Calculated properties

Formula & Space group & Theory & Remark & Formation energy referenced to the Fm$\bar{3}$m phases of Cs$_2$PbGeI$_6$ and Cs$_2$PbGeBr$_6$ [meV atom⁻¹] \\
\hline
PbCs$_2$GeIBr$_5$ & I4mm & DFT (PBE) & doubtful: it includes the strain energy of another functional's geometry & 3.188 \\